Be3ZnTe4 (P-43m, cubic), Te-site vacancy (VTe)
functional: HSE06
remark: further charges may be stable
transition level above valence band (+2/0): 1.04 eV
transition level below conduction band (+2/0): 1.67 eV
transition level above valence band (0/-1): 1.81 eV
transition level below conduction band (0/-1): 0.90 eV
transition level above valence band (-1/-2): 2.32 eV
transition level below conduction band (-1/-2): 0.39 eV

magnesium gallium oxide (MgGa2O4) (P4122, tetragonal), Ga-on-Mg antisite (GaMg)
functional: r2SCAN with HSE06 band edges
remark: further charges may be stable
transition level above valence band (+1/0): 4.71 eV
transition level below conduction band (+1/0): 0.04 eV

W2Sr3O9 (C2/c, monoclinic), native O interstitial (O_i)
functional: r2SCAN with HSE06 band edges
transition level above valence band (+4/+3): 0.60 eV
transition level below conduction band (+4/+3): 3.69 eV
transition level above valence band (+3/+2): 1.23 eV
transition level below conduction band (+3/+2): 3.07 eV
transition level above valence band (+2/0): 1.37 eV
transition level below conduction band (+2/0): 2.93 eV

BeZn3O4 (Pmn21, orthorhombic), native O interstitial (O_i)
functional: HSE06
transition level above valence band (+1/0): 0.60 eV
transition level below conduction band (+1/0): 2.88 eV
transition level above valence band (0/-2): 3.22 eV
transition level below conduction band (0/-2): 0.26 eV

CsCdAsSe3 (P21/c), Li on Cd's site
functional: r2SCAN+rVV10 with HSE06 band edges
remark: further charges may be stable
transition level above valence band (0/-1): 0.59 eV
transition level below conduction band (0/-1): 2.24 eV

AlCdAsSe (R3m, rhombohedral), As-site vacancy (VAs)
functional: DD-RSH-CAM
remark: further charges may be stable
transition level above valence band (-1/-2): 2.02 eV
transition level below conduction band (-1/-2): 0.32 eV

Sr6YAlB6O18 (R-3, rhombohedral), Si replacing Al (SiAl)
functional: r2SCAN with HSE06 band edges
transition level above valence band (+1/-1): 5.38 eV
transition level below conduction band (+1/-1): 1.44 eV

HgZn2Te3 (Cc), Te on Zn's site, site 4a at 0.0 0.42 0.0
functional: r2SCAN+rVV10 with HSE06 band edges
transition level above valence band (+2/+1): 0.14 eV
transition level below conduction band (+2/+1): 1.30 eV
transition level above valence band (+1/0): 0.48 eV
transition level below conduction band (+1/0): 0.95 eV
transition level above valence band (0/-2): 1.07 eV
transition level below conduction band (0/-2): 0.37 eV